Calculated properties

LAK on r2SCAN geometries predicts that a Zn atom (bonded to 4 O; 3.90 Å from the defect) at an O vacancy (charge 0; the missing O was bonded to 2 In and 1 Ga; nearest metals Ga at 1.2 Å, In at 1.8 Å, In at 2.6 Å, Ga at 3.3 Å and Zn at 3.6 Å) in low-density a-InGaZnO4 (ρ = 5.53 g/cm³) (remark: such values missed their lab check; a learned potential made the glass) has a quadrupole coupling C_Q of ⁶⁷Zn of 14.5 MHz.